Computed values

Y3Ir in Pnma
functional: DFT (r2SCAN)
shear modulus G: 20.4 GPa
modulus of elasticity in tension: 55.2 GPa
Poisson's ratio ν: 0.35
theoretical density: 7.01 g/cc
hydrostatic bulk modulus: 61.2 GPa
Ranganathan–Ostoja-Starzewski anisotropy index: 1.7

TiS (titanium monosulfide) in P-6m2, No. 187
functional: DFT (r2SCAN)
shear modulus G: 107 GPa
modulus of elasticity in tension: 259 GPa
Poisson's ratio ν: 0.21
theoretical density: 4.47 g/cc
hydrostatic bulk modulus: 148 GPa
Ranganathan–Ostoja-Starzewski anisotropy index: 0.45
lab value: TiS (P63/mmc): density = 4.57 g/cm³ (x-ray)

Mg6PdAu2 in P-3m1
functional: DFT (r2SCAN)
shear modulus G: 25.1 GPa
modulus of elasticity in tension: 66.9 GPa
Poisson's ratio ν: 0.33
theoretical density: 6.55 g/cc
hydrostatic bulk modulus: 66.8 GPa
Ranganathan–Ostoja-Starzewski anisotropy index: 3.0

MgPtCu2 in P4/mmm, No. 123
functional: DFT (r2SCAN)
shear modulus G: 68.7 GPa
modulus of elasticity in tension: 178 GPa
Poisson's ratio ν: 0.30
theoretical density: 10.6 g/cc
hydrostatic bulk modulus: 147 GPa
Ranganathan–Ostoja-Starzewski anisotropy index: 0.70